{"compound": "tetragonal SnAgZr", "space_group": "I4/mmm", "method": "MACE-MPA-0 (machine-learned potential)", "remark": "without LO-TO splitting", "maximum zone-center phonon frequency (no LO-TO splitting) [cm^-1]": 187}